formula & symmetry & case & theory & surface energy [J/m²] \\
\hline
Rh2CdGe & P4/mmm & (103) surface & r2SCAN & 1.4 \\
CrB-type strontium monogermanide & Cmcm, orthorhombic & (010) slab & PBE & 0.4 \\
Ca3La8N9H2 & C2/m & (20-5) surface & r2SCAN+rVV10 & 0.9 \\
PdTlPb & Fmmm & (010) surface & r2SCAN & 0.5 \\
KH$_4$F$_5$ & P4/nbm, tetragonal & (111) slab, another cut & r2SCAN+rVV10 & 0.2 \\
BePt & Pm-3m, cubic & (100) slab & PBE & 1.6 \\
Pd$_6$Ba$_2$Sb & C2/m, monoclinic & (110) slab & r2SCAN & 0.9 \\
Pd$_2$CaGe$_2$ & I4/mmm, tetragonal & (105) slab & r2SCAN+rVV10 & 1.2 \\
Ga$_4$Mo$_2$Zr$_3$ & P6$_3$/mcm, hexagonal & (11-22) slab & r2SCAN & 2.0 \\
Th2CN & I41/amd & (100) surface & PBE & 0.9 \\
Rh2Ge & Pnma & (013) surface & r2SCAN & 1.8 \\
Li2PtBi & F-43m & (110) surface & r2SCAN+rVV10 & 0.7 \\
L12 In$_3$Y & - & (110) slab & r2SCAN+rVV10 & 1.1 \\
SnPd$_2$Ba$_2$ & C2/c, monoclinic & (31-1) slab & r2SCAN & 0.6 \\
IrNbGe & Pnma, orthorhombic & (001) slab & r2SCAN & 2.5 \\
half-Heusler PbAuLa & - & (111) slab & r2SCAN & 1.1 \\
AgPdHf & I4mm, tetragonal & (001) slab & r2SCAN & 1.8 \\
TiGeSb & P4/nmm & (112) surface & r2SCAN & 1.2 \\
IrMgLi$_2$ & F-43m, cubic & (111) slab & r2SCAN & 1.0 \\
HfAg$_2$Br$_6$ & R-3, rhombohedral & (01-12) slab & r2SCAN+D4 & 0.2 \\
ScRhSi & Pnma & (100) surface & r2SCAN & 2.0 \\
CrB-type vanadium monoboride & Cmcm, orthorhombic & (111) slab & r2SCAN & 3.5 \\
NaPdH & P4/mmm & (110) surface & r2SCAN & 0.4 \\
Pt$_2$PdCs$_2$S$_4$ & Fmmm, orthorhombic & (001) slab & r2SCAN+rVV10 & 0.2 \\